DFT results

| Formula | Space group | System | Theory | Remark | Result |
|---|---|---|---|---|---|
| clean Ir(111) | - | surface Ir atom (bonded to 9 Ir, and to B of the adsorbate; 0.1 Å above the adsorbate-free surface's top heavy atom) beside reacted BCl3 (split into BCl2 (on Ir) and Cl (on Ir)), coverage 0.98 per nm² | r²SCAN on r²SCAN+rVV10 geometries | other products may be lower | Bader charge of Ir (ground state) -0.27 e; Bader charge of Ir (with the core hole, counting its charge) -0.44 e |
| monoclinic HfO2 | P21/c, #14 | Ir in an interstitial position (Ir_i), charge +1, atom: Ir with 4 O at 2.05 to 2.06 Å and 2 Hf at 2.54 Å, part of the defect | r2SCAN | - | Bader charge of Ir (ground state) 0.40 e |
| Ir_i in amorphous TaB2 | - | relaxed from the largest voids, mean over sites | r2SCAN | a learned potential made the glass | Bader charge of Ir (at rest) -0.87 e; Bader volume of Ir (at rest) 16.3 Å³; magnetic moment of Ir (at rest) 0.0 μB; distance from Ir to its nearest atom (at rest) 2.10 Å |